DFT results

- cubic ordered Cd$_{0.25}$Zn$_{0.75}$Se (P$\bar{4}$3m), +1.6% equibiaxial strain in (001), other strain components zero: MACE-MPA-0 (machine-learned potential) E$_{strain}$ 4.306 meV per atom, ⟨σ$_∥$⟩ (tension positive) 1.643 GPa
- WC-type molybdenum monophosphide, ε_[0001] = -2.4%, uniaxial: SevenNet-0 (machine-learned potential) E$_{strain}$ 5.960 meV per atom, axial stress under uniaxial loading (tensile positive) -5.390 GPa
- hexagonal BAs (boron monoarsenide) (P6$_3$/mmc), (0001)-plane biaxial strain: -0.5%: GFN1-xTB (tight binding) E$_{strain}$ 1.519 meV per atom, ⟨σ$_∥$⟩ (tension positive) -2.898 GPa
- monoclinic SnCdCu$_2$O$_4$ (C2/m), (001)-plane biaxial strain: +1.5%: PBE+U+D3(BJ) E$_{strain}$ 3.631 meV per atom, ⟨σ$_∥$⟩ (tension positive) 2.720 GPa
- Cd3Hg2S2Te3 (Cm), +1.5% biaxial strain in the (001) plane: hybrid DFT (HSE06) (remark: doubtful: it includes the strain energy of another functional's geometry) E$_{strain}$ -5.649 meV per atom
- monoclinic AlGaNP (Cm), (010)-plane biaxial strain: -1%: DFT-PBE E$_{strain}$ 2.290 meV per atom, ⟨σ$_∥$⟩ (tension positive) -2.220 GPa
- ScZnAlO4 (R3m), +0.75% biaxial strain in the (0001) plane: DFT (LDA) E$_{strain}$ 1.080 meV per atom, ⟨σ$_∥$⟩ (tension positive) 2.417 GPa
- HfWN2 (P-6m2), +4.5% shear strain between [0001] and [11-20]: MACE-MPA-0 (machine-learned potential) E$_{strain}$ 5.631 meV per atom, τ 3.745 GPa
- tetragonal GaHg$_2$Ni$_3$ (P4/mmm), ε_[110] = +0.75%, uniaxial: PET-OMat-S (machine-learned potential) E$_{strain}$ 0.255 meV per atom, axial stress under uniaxial loading (tensile positive) 0.756 GPa
- tetragonal HgCd$_2$S$_3$ (I$\bar{4}$m2), (001)-plane biaxial strain: -1%: PET-OMat-S+D3(BJ) (machine-learned potential) E$_{strain}$ 0.704 meV per atom, ⟨σ$_∥$⟩ (tension positive) -0.443 GPa
- tetragonal Li$_3$SbO$_4$ (lithium orthoantimonate) (I4/mmm), (001)-plane biaxial strain: +0.8%: PET-OMAD-S (machine-learned potential) E$_{strain}$ 1.174 meV per atom, ⟨σ$_∥$⟩ (tension positive) 2.502 GPa
- Ge3Si (P-4m2), -2% biaxial strain in the (100) plane: DFT-PBEsol E$_{strain}$ 9.819 meV per atom, ⟨σ$_∥$⟩ (tension positive) -3.578 GPa